Calculated properties

Task: estimate the RPBE//r2SCAN+rVV10 result for the ligand transfer F* + HI → I* + HF, which hands I to a top Hf atom (originally bonded to 6 F) on amorphous HfF4 (1.39 nm² cell) (remark: not checked against measurements; one site of one small amorphous model).
Answer: energy of adsorption before the reaction step (negative if bound) 0.22 eV, overall reaction energy, separated reactants to separated products 0.58 eV, reaction energy from the separated reactants to the adsorbed products, before desorption 0.82 eV and desorption energy (E_des) of the gas-phase product -0.24 eV

Q: What does rev-vdW-DF2 give for the band of the antisymmetric Al-N stretch of NH bonded to three Al (9 modes per cell) on AlN(10-10) passivated with one OH group on every outermost Al and one H atom on every outermost N (simulation cell of 0.9 nm²)?
A: The harmonic freq. (intensity-weighted avg.) is 642 1/cm.

Task: estimate the DFT-PBEsol result for the band of the bend of OH bonded to Hf and Si (mixed with the Si-O stretch of O bonded to Hf and Si; one mode per cell) at the reacting site after the step O-H* + O-Hf(OH)3* → (O)2Hf(OH)2* + H2O (earlier: HfCl4 binds at O-H and loses Cl as HCl, then H2O replaces the grafted group's Cl with OH, releasing HCl (three times)) on amorphous SiO₂ with 4.1 OH/nm² (simulation cell of 1.5 nm²) (remark: such values missed their lab check in r2SCAN+rVV10; one small patch, and a learned potential made the glass; the product may have lower forms).
Answer: ν̃_harm 978 1/cm

Q: What does r2SCAN+rVV10 with HSE06 band edges give for Si_{Se} in triclinic Ge₄Se₃S in P-1 (ordered alloy, Wyckoff site 2i with 3 Ge neighbors at an average distance of 2.57 Å, chemical potentials of the pure elements) (remark: not checked against measurements)?
A: The defect formation enthalpy with the Fermi energy at midgap is 2.22 eV and the defect charge state q (EF at midgap) is -2 e.